## Y₄Co₂InGa₃ (space group Cm), +3% strain applied along the [010] axis
PET-OMat-S (machine-learned potential) results
volume: 21.3 Å³/atom

## HfTa₂Fe₃ (space group P4/mmm)
PET-OMat-S (machine-learned potential) results
volume: 14.8 Å³/atom